Simulation summary

## polar orthorhombic (Pca21) Hf0.5Zr0.5O2 with Te on 6.25% of the cation sites, stress-free, one quasi-random Hf15Zr15Te2O64 cell, single domain, axis 1 the long one and 3 along the polarization as counted from fluorite
LDA results
remark: not checked against measurements
d33: -2.1 pm/V
d31: -1.8 pm/V
d32: -1.9 pm/V
d15: -2.3 pm/V
d24: 7.5 pm/V
film piezoelectric modulus d33,f under substrate clamping, along c: -3.43 pm/V

## w-Al0.83Sc0.17N:In with In at 4.17% of cation sites, cell and ions relaxed to zero stress, one Al38Sc8In2N48 SQS cell, single ferroelectric domain
r2SCAN+rVV10 results
remark: this method missed its lab check
d33: 9.7 pm/V
d31: -3.8 pm/V
d15: -3.0 pm/V
film piezoelectric modulus d33,f under substrate clamping, along c: 6.37 pm/V

## w-AlN:Nd with Nd at 33.3% of cation sites, cell and ions relaxed to zero stress, one Al32Nd16N48 SQS cell, single ferroelectric domain
PBEsol results
remark: the same calculation in r2SCAN+rVV10 missed its lab check
d33: 14.6 pm/V
d31: -7.5 pm/V
d15: -12.3 pm/V
film piezoelectric modulus d33,f under substrate clamping, along c: 7.35 pm/V

## wurtzite AlN with Ga on 66.7% of the cation sites, stress-free, one quasi-random Ga32Al16N48 cell, single domain
PBEsol results
remark: the same calculation in r2SCAN+rVV10 missed its lab check
d33: 3.4 pm/V
d31: -1.7 pm/V
d15: -3.4 pm/V
film piezoelectric modulus d33,f under substrate clamping, along c: 2.52 pm/V

## HfO2:Sb (Pca2₁, 18.8% cation-site substitution, 4.69% of O sites vacant for charge balance), fully relaxed, one Hf26Sb6O61 special quasirandom structure (SQS), single-domain, x_1 along the long axis and x_3 along P, with P referenced to fluorite
HSE06 results
remark: not checked against measurements
d33: -1.1 pm/V
d31: -7.6 pm/V
d32: -1.5 pm/V
d15: -11.2 pm/V
d24: 3.1 pm/V
film piezoelectric modulus d33,f under substrate clamping, along c: -3.10 pm/V

## ZrO2:Yb (Pca2₁, 12.5% cation-site substitution, 3.12% of O sites vacant for charge balance), fully relaxed, one Zr28Yb4O62 special quasirandom structure (SQS), single-domain, x_1 along the long axis and x_3 along P, with P referenced to fluorite
r2SCAN results
remark: not checked against measurements; uncertain, as one strain is very soft; functionals disagree widely
d33: 0.3 pm/V

## Zn-Zr co-doped wurtzite GaN with 16.7% Zn and 16.7% Zr on the cation sites, cell and ions relaxed to zero stress, one Ga32Zn8Zr8N48 SQS cell, single ferroelectric domain
r2SCAN results
remark: the same calculation in r2SCAN+rVV10 missed its lab check
d33: 9.2 pm/V
d31: -3.6 pm/V
d15: -3.4 pm/V
film piezoelectric modulus d33,f under substrate clamping, along c: 6.23 pm/V

## Mg-Hf co-doped wurtzite Al0.67Sc0.33N with 8.33% Mg and 8.33% Hf on the cation sites, cell and ions relaxed to zero stress, one Al24Sc16Hf4Mg4N48 SQS cell, single ferroelectric domain
r2SCAN+rVV10 results
remark: this method missed its lab check
d33: 72.6 pm/V
d31: -24.5 pm/V
d15: -1.6 pm/V
film piezoelectric modulus d33,f under substrate clamping, along c: 24.58 pm/V

## wurtzite AlN with Be on 16.7% of the cation sites and Hf on 16.7% of the cation sites, stress-free, one quasi-random Al32Be8Hf8N48 cell, single domain
r2SCAN+rVV10 results
remark: this method missed its lab check
d33: 14.0 pm/V
d31: -5.1 pm/V
d15: -1.2 pm/V
film piezoelectric modulus d33,f under substrate clamping, along c: 9.06 pm/V

## wurtzite Al0.75Sc0.25N with Ca on 4.17% of the cation sites and Si on 4.17% of the cation sites, stress-free, one quasi-random Al32Sc12Si2Ca2N48 cell, single domain
r2SCAN results
remark: the same calculation in r2SCAN+rVV10 missed its lab check
d33: 13.8 pm/V
d31: -5.2 pm/V
d15: -3.0 pm/V
film piezoelectric modulus d33,f under substrate clamping, along c: 8.56 pm/V

## Pca2_1 Hf0.5Zr0.5O2:La with 6.25% La on the cation sublattice and 1.56% compensating plus 1.56% uncompensated V_O on the O sublattice, fully relaxed, one Hf15Zr15La2O62 special quasirandom structure (SQS), single-domain, x_1 along the long axis and x_3 along P, with P referenced to fluorite
PBEsol results
remark: not checked against measurements; the gap is narrow, which makes responses unsure
d33: -3.1 pm/V
d31: -2.1 pm/V
d32: -3.0 pm/V
d15: -3.5 pm/V
d24: 7.8 pm/V
film piezoelectric modulus d33,f under substrate clamping, along c: -4.77 pm/V

## w-GaN:La with La at 8.33% of cation sites, cell and ions relaxed to zero stress, one Ga44La4N48 SQS cell, single ferroelectric domain
PBEsol results
remark: the same calculation in r2SCAN+rVV10 missed its lab check
d33: 4.3 pm/V
d31: -2.2 pm/V
d15: -4.8 pm/V
film piezoelectric modulus d33,f under substrate clamping, along c: 2.93 pm/V

## Be-Zr co-doped wurtzite AlN with 12.5% Be and 12.5% Zr on the cation sites, cell and ions relaxed to zero stress, one Al36Be6Zr6N48 SQS cell, single ferroelectric domain
PBEsol results
remark: the same calculation in r2SCAN+rVV10 missed its lab check; linear only in small strains; functionals disagree widely
d33: 14.4 pm/V
film piezoelectric modulus d33,f under substrate clamping, along c: 9.16 pm/V

## polar orthorhombic (Pca21) ZrO2 with N on 3.12% of the anion sites and H on 3.12% of the anion sites, unstressed Zr32O60N2H2 supercell, single-domain, long axis labelled 1, positive 3 along the polarization relative to the fluorite parent phase
LDA results
remark: not checked against measurements
d33: -2.4 pm/V
d31: -0.5 pm/V
d32: -3.0 pm/V
d15: -1.5 pm/V
d24: 8.7 pm/V
film piezoelectric modulus d33,f under substrate clamping, along c: -3.58 pm/V

## polar orthorhombic (Pca21) Hf0.5Zr0.5O2 with Nb on 6.25% of the cation sites and N on 3.12% of the anion sites, stress-free, one quasi-random Hf15Zr15Nb2O62N2 cell, single domain, axis 1 the long one and 3 along the polarization as counted from fluorite
r2SCAN+rVV10 results
remark: not checked against measurements
d33: -1.9 pm/V
d31: -3.7 pm/V
d32: -2.7 pm/V
d15: -3.7 pm/V
d24: 8.5 pm/V
film piezoelectric modulus d33,f under substrate clamping, along c: -3.85 pm/V

## w-GaN:Gd with Gd at 33.3% of cation sites, cell and ions relaxed to zero stress, one Ga32Gd16N48 SQS cell, single ferroelectric domain
PBEsol results
remark: the same calculation in r2SCAN+rVV10 missed its lab check
d33: 15.2 pm/V
d31: -7.0 pm/V
d15: -6.4 pm/V
film piezoelectric modulus d33,f under substrate clamping, along c: 7.70 pm/V